Calculated properties

cubic BaZrO3 [Pm-3m]
functional: DFT-HSE06
elastic stiffness coefficient c33: 321 GPa
elastic stiffness coefficient c44: 92.8 GPa
elastic stiffness coefficient c66: 92.8 GPa

K2Hg(CN)4 [Fd-3m]
functional: DFT-r2SCAN
elastic stiffness coefficient c33: 22.0 GPa
elastic stiffness coefficient c44: 2.3 GPa
elastic stiffness coefficient c66: 2.3 GPa

tetragonal CsPb2Br5
functional: r2SCAN+D4
elastic stiffness coefficient c33: 17.4 GPa
elastic stiffness coefficient c44: 10.0 GPa
elastic stiffness coefficient c66: 16.8 GPa

V2GeC [P63/mmc]
functional: rVV10
elastic stiffness coefficient c33: 268 GPa
elastic stiffness coefficient c44: 134 GPa
elastic stiffness coefficient c66: 81.6 GPa